First-principles data

compound, case, theory, remark, harmonic wavenumber [cm⁻¹]
α-cristobalite SiO2(101) with a single-silanol density of 4.9 nm⁻², "band of the antisymmetric C-H stretch of CH3 bonded to N (the lower in wavenumber of 2 such; one mode per cell) at the reacting site after the step O-HfCl3* + MeNH2 → O-HfCl2(NHMe)* + HCl (earlier: HfCl4 binds at O-H and loses Cl as HCl), 1.6 nm² supercell", PBEsol, such values missed their lab check in r2SCAN+rVV10; another conformer than in r2SCAN+rVV10; the product may have lower forms, 2999